HSE06@PBE run on GaAl2NP2 (space group I-4m2), (100) facet, 7.3 Å film finished: calculated smallest valence-to-conduction band gap at the same k-point = 1.658 eV
PBE+D3 run on GaAlAsSb (space group P3m1), (11-20) facet, 6.3 Å film finished: calculated smallest valence-to-conduction band gap at the same k-point = 0.950 eV
HSE06@PBE run on Hf2S3O (space group P21), (001) surface, 13.1 Å film finished: calculated smallest valence-to-conduction band gap at the same k-point = 2.768 eV
PW91 run on Al2PAs (space group R3m), (11-20) surface, 9.9 Å film finished: calculated smallest valence-to-conduction band gap at the same k-point = 1.272 eV